Computed values

Calculations on HCO adsorbed on Rh(111) with r²SCAN+rVV10//rev-vdW-DF2 (remark: the same calculation in rev-vdW-DF2 missed its lab check; some starts fell apart, so it may be short-lived; the slab's lower magnetic state isn't used) yield a formation energy relative to CH₄(g), H₂O(g) and H₂(g) of 1.28 eV.

Calculations on N on O's site in amorphous InGaZnO4 (at an O site originally bonded to Zn at 1.97 Å, Ga at 2.01 Å, In at 2.11 Å, In at 2.54 Å, Fermi level at the conduction band minimum, against ½N2 and ½O2) with HSE06 (relaxed in HSE06) (remark: a learned potential made the glass; not checked against measurements, and a related check on crystals missed; one site in one model) yield a charged-state formation energy (q = +1) of 5.82 eV, a charged-state formation energy (q = 0) of 4.82 eV and a charged-state formation energy (q = -1) of 4.04 eV.

Calculations on RuCp adsorbed on Ru(10-11) with rev-vdW-DF2 (remark: this method missed its lab check) yield a reaction energy of formation from solid ruthenium, gaseous CH₄ and gaseous H₂ of 4.30 eV.

With r²SCAN+rVV10//rev-vdW-DF2, we obtain for atomic Mo adsorbed on Mo(110) precovered with 14.3 Si per nm² (1.12 nm² cell) (remark: the same calculation in rev-vdW-DF2 missed its lab check on clean surfaces; the surface itself rearranges) a formation energy referenced to solid Mo of 0.04 eV and a change in adsorption energy relative to the clean surface (positive = weaker binding) of -1.14 eV.